Calculated properties

According to PBE, Ti3AlC2 in P6_3/mmc, #194 (remark: the same as without the splitting, since it is a metal in PBE) has a highest Γ-point phonon frequency including LO-TO splitting of 654 cm^-1.
At the PBEsol level, Y3Fe5O12 in Ia-3d, #230 shows a lattice parameter along the a axis of 12.244 angstrom. As measured, it has a = 12.37 Å (garnet).